Simulation summary

1. CrNb3Ti2N6 in P3m1, no. 156: DFT-r2SCAN (remark: doubtful: it includes the strain energy of another functional's geometry) formation energy per atom -1.27 eV per atom
2. LaAs3O9 in C2221, no. 20: SevenNet-l3i5 (machine-learned potential) formation energy per atom -1.66 eV per atom
3. Mo2ZrHfSi2 in Pmc21, no. 26, (001) plane strained biaxially by +0.8%: DFT-PBEsol volume 16.5 Å3/atom
4. GaIn2Sb3 in I-4m2, no. 119: MACE-MPA-0 (machine-learned potential) volume 33.9 Å3/atom